When Sc$_2$GaAlN$_4$ (I$\bar{4}$, #82) (+2.4% biaxial strain in the (001) plane) is calculated with PBEsol on HSE06 bands + spin-orbit coupling, the electron mobility at 300 K (mean over directions) is 38.26 cm²/(V s), the electron mobility at 300 K (in the strained plane, on average) is 39.65 cm²/(V s) and the electron mobility at 300 K (normal to the strained plane) is 35.47 cm²/(V s).
We ran PBEsol on Rb$_2$AuF (R$\bar{3}$m, #166) and found that its mean electron effective mass is 0.43 electron masses.
When SrIr$_2$Ge$_2$ (Fmmm, #69) is calculated with HSE06, the density of states within about 0.4 eV of the Fermi level is 0.212 states/eV per atom.
We ran r²SCAN on Pt$_3$Se$_2$S$_6$ (P1, #1) and found that its mean distance from S to its 3 nearest neighbours is 2.378 Å.